compound & space group & case & functional & remark & result \\
\hline
Ta(CH3)2(NH2)Cl2* → Ta(CH3)(NH2)Cl2* + CH3* on the N-terminated ε-TaN(10-11) surface & - & - & harmonic transition-state theory on rev-vdW-DF2 & this method missed its lab check on barriers & log10 k_fwd (s⁻¹) at 200 °C 9.4; log10 k_fwd (s⁻¹) at 300 °C 10.1; log10 k_fwd (s⁻¹) at 400 °C 10.6; common logarithm of the rate constant of the back reaction in s⁻¹ per site, at 300 °C and unit coverages -0.1 \\
HF-induced Si-Si cleavage of the SiGe model cluster Si(GeH3)2(OH)-SiH3 in water & - & 1 M etchant, 3 more waters treated explicitly, associative channel & PBE0-D3(BJ)/SMD//B3LYP-D4 & this method missed its lab check; the change with temperature is unreliable & log10(k_Eyring/s⁻¹) per bond at 80 °C with 1 mol/L etchant -3.3 \\
Al,F-codoped polar orthorhombic ZrO2 (Pca2₁) with Al on 6.25% of cation sites and F on 3.12% of anion sites & - & zero external stress, single Zr30Al2O62F2 SQS cell, concerted ferroelectric switching by O migration across the cation layers via Pbcm & r2SCAN+rVV10 & not checked against measurements & ferroelectric switching energy barrier 121.8 meV per formula unit; energy offset of the reversed-polarization state from the starting state, without dopant migration 6.3 meV per formula unit; spontaneous polarization P_s (half the switched charge along c) 71.5 μC/cm2 \\
transition state of the first step in aqueous-phase Ga-As cleavage of the GaAs model compound Ga(OH)2(H2O)-AsH2 by H2O & - & 1 further explicit water, in pure water, hydrolysis; at this point: 3 H transfers & B3LYP-D4/C-PCM & - & Ga–As_LG distance (LG: leaving group) 2.453 angstrom; magnitude of the unstable-mode frequency 1114 cm-1 \\
an isolated pair of neutral Hf and Pb atoms & - & lowest electronic state found, classical scattering by the repulsive part of the potential, by centre-of-mass energy & scalar-relativistic MP2 & not checked against measurements & elastic momentum-transfer cross section Q_m at 100 eV 5.93 Å²; elastic momentum-transfer cross section Q_m at 300 eV 3.85 Å² \\
the aqueous equilibrium [Co(NH3)2(H2O)4]²⁺ + NH3 ⇌ [Co(NH3)3(H2O)3]²⁺ + H2O & - & - & r2SCAN-D4/SMD//B3LYP-D4 with no outer waters & the same calculation in ωB97M-V/SMD missed its lab check; the method's mean absolute error on like measurements is 8.8 log units & log K for binding at 25 °C 3.8 \\
monoclinic ZrO2 & P21/c & La substituting for Zr, charge -1, atom: O with 2 Zr at 1.98 to 2.10 Å and 1 La at 2.27 Å, 2.3 Å from the defect & r2SCAN ΔSCF & such values missed their lab check & O 1s BE shift referenced to the same crystallographic site in the pristine host -0.49 eV; O 1s core-level binding energy shift relative to the average over O sites in the perfect crystal -0.71 eV; initial-state component of the oxygen 1s XPS chemical shift, referenced to the same crystallographic site in the defect-free host -0.52 eV; final-state contribution to the O 1s core-level shift relative to the same site in the perfect crystal 0.03 eV \\
a-GaZnO (Ga:Zn = 5:1) & - & O atom (neighbours Ga at 1.82 Å (which has 3 O), Ga at 1.91 Å (5 O), Zn at 1.97 Å (5 O); 2.67 Å from the defect) at an O vacancy holding one H (charge 0; as H on metal; the missing O was bonded to 2 Ga and 1 Zn; nearest metals Ga at 1.7 Å, Ga at 1.8 Å, Zn at 2.4 Å, Ga at 2.9 Å and Ga at 3.1 Å) & HSE06 on r2SCAN geometries & a learned potential made the glass; this form is never the stable one in HSE06 & N_s↑ − N_s↓ in the atom's PAW sphere 0.003 electrons; p-electron spin moment of the atom within its PAW sphere 0.058 electrons \\
perovskite (BaTiO3)_8 cell with Ti occupying 1 of the Ba positions and 1 more left vacant & - & 0 K clamped monodomain response, lowest-energy atomic arrangement found, zero-stress geometry in Pm, axes a_pc ≤ b_pc ≤ c_pc & LDA & the same calculation in r2SCAN+rVV10 missed its lab check; the cell is polar, so this may be a frozen ferroelectric's response & ΔD/(ε_0 ΔE) along a between E = ±1 MV/cm 58.0; dielectric polarisation induced along a by a 1 MV cm⁻¹ field 5.05 μC/cm2; energy stored per unit volume at 1 MV/cm in the a direction 2.33 J/cm³ \\
the aqueous cleavage of the Si-N bond of Si(NHSiH3)2(OH)-NHSiH3 (a cluster model of silicon nitride) by HF with acetic acid & - & 3 further explicit waters, etchant at 1 mol/L, its parts already together, associative path & ωB97M-V/SMD//B3LYP-D4 & this method missed its lab check & ΔG_RC relative to isolated reactants (T = 25 °C) 22.8 kJ/mol; activation free energy from the separated reactants to the first transition state (Si–F bond formation) at 25 °C 32.2 kJ/mol; Gibbs free energy of the intermediate (adduct) relative to the separated reactants at 25 °C -11.3 kJ/mol; ΔG‡(TS2) with respect to the separated reactants for Si–N bond scission at 25 °C -9.5 kJ/mol; product-complex free energy at 25 °C, referenced to the free reactants -27.3 kJ/mol \\
cubic Al1 Ru1 & Pm-3m & Cr substituting for Ru & RPBE & not checked against measurements & formation energy above that of the most favorable Cr site, at the Ru-rich extreme where the formation energy of a native defect falls to zero 1.62 eV; formation energy above that of the most favorable Cr site, at the Al-rich extreme where the formation energy of a native defect falls to zero 0.00 eV; formation energy relative to the most stable Cr site, at the midpoint of the chemical potential range 0.58 eV \\
wurtzite GaN & P63mc & W at an interstitial site, total spin moment of 1 μB in the +5 charge state and 0 μB in the +4 charge state & DD-r2SCAN & an unsure charge correction; such barriers missed their lab check, and real ones can be far lower & E_b (Marcus), electron capture, q = +5 2.13 eV; classical hole capture barrier at charge +4 from the configuration coordinate diagram 0.00 eV; nonradiative hole capture barrier in the Marcus approximation, charge state +4 before capture 0.00 eV \\
a-TiO2 with an OH site density of 4.1 sites/nm² & - & reaction C4H9S* → C4H8 + S* + H* at a full inhibitor layer of butanethiol (bound by BuSH + OH* → C4H9S* + H2O; 2.7 per nm²), slab cell with a surface area of 1.46 nm² & transition-state theory on r2SCAN+rVV10 & this method missed its lab check on layers' densities and losses; one patch of a glass that a learned potential made; other bonds change too; the loss may only thin the layer; with estimated vibrations & common logarithm of the net per-site reaction rate in s⁻¹ at 150 °C, competition from other reactions ignored -11.4; common logarithm of the net per-site reaction rate in s⁻¹ at 250 °C, competition from other reactions ignored -6.8; common logarithm of the net per-site reaction rate in s⁻¹ at 350 °C, competition from other reactions ignored -3.7; common logarithm of the net per-site reaction rate in s⁻¹ at 450 °C, competition from other reactions ignored -1.4 \\
substrate-free HfO2 film 6 cation layers thick, cut parallel to the (010) plane of the monoclinic P21/c crystal & - & 2 O replaced by NH on each surface per 26 Å² cell & r2SCAN+rVV10 & not checked against measurements & CN_eff (cation layer 1 from the surface, two-face average) 5.6; CN_eff (cation layer 2 from the surface, two-face average) 6.7; CN_eff (cation layer 3 from the surface, two-face average) 6.7 \\
bare Si(001)-2×1 surface & - & reaction SiH3Cl(g) → SiH2Cl* + H* (dissociative adsorption; SiH2Cl goes to the Ge atom and H to the Si atom) at the two atoms of one dimer (bare Si and bare Ge), lateral cell area of 2.36 nm² & rev-vdW-DF2//r2SCAN+rVV10 & not checked against measurements & energy of adsorption before reaction, with negative values for bound states -0.42 eV; energy of the product relative to the separated reactants -1.76 eV \\
the gas-phase dissociation AuMe3(PMe3)⁻ (in loosely held pieces) → AuMe2(PMe3)⁻ (as loosely held pieces) + CH3 & - & - & ωB97M-V//ωB97X-D3(BJ) & not checked against measurements; the ion is at best metastable; a dipole-bound anion wouldn't show in this basis & energy of dissociation at 0 K 0.33 eV \\